We ran LAK on r2SCAN geometries on crystalline InGaZnO4 (R3m) at a substitutional Te doping level of 1.4×10²¹/cm³ (Ga-site fraction 11.1%) (crystal with Ga and Zn in separate layers, periodic array of neutral dopants, at the undoped r2SCAN lattice, site symmetry m, no spin-orbit coupling) (remark: not checked against measurements; another form is close in energy, and other methods may prefer it) and found that its calculated mean energy of the lowest majority-spin impurity band in the gap (above the valence band edge) is 0.26 eV, its calculated bottom of the lowest majority-spin impurity band in the gap (above the valence band edge) is 0.02 eV, its calculated top of the lowest majority-spin impurity band in the gap (above the valence band edge) is 0.31 eV, its filling of the lowest majority-spin impurity band in the gap is 100 %, its share on Te of the lowest majority-spin impurity band in the gap is 20 % and its share on Te's neighbors of the lowest majority-spin impurity band in the gap is 51 %.